DFT results

formula & symmetry & theory & remark & conduction-band effective mass [m_e] \\
\hline
NaGeAs & R3m & GGA-PBEsol & doubtful: the gap is so narrow that the bands may be inverted & 0.24 \\